Computed values

beta-Ti3Au (Pm-3n, No. 223), In at the Ti position (In_Ti), sublattice concentration 1/24 by HSE06 hybrid DFT -> density of states within about 0.4 eV of the Fermi energy 0.672 states/eV per atom
Pd2CuIn (P4/mmm, No. 123), neutral vacancy on the Cu sublattice (V_Cu), 32-atom supercell, elemental reference states by GGA-PBEsol -> E_form 1.03 eV
Cs2MgMnF6 (P4/mmm, No. 123) by r2SCAN meta-GGA -> modulus of rigidity (Hill average) 38.42 GPa, polycrystalline Young's modulus (Hill) 97.92 GPa, single-crystal elastic constant C11 128.4 GPa, single-crystal elastic constant C12 37.92 GPa, single-crystal elastic constant C13 51.52 GPa, single-crystal elastic constant C33 112.2 GPa
(100)-oriented GdPt2Si2 surface (P4/nmm, No. 129), 6.3 Å thick layer by GGA-PBEsol -> density of states within about 0.2 eV of the Fermi energy 0.787 states/eV per atom, spin polarization near the Fermi level -5.37 %, largest local magnetic moment (spin contribution) 6.987 μ_B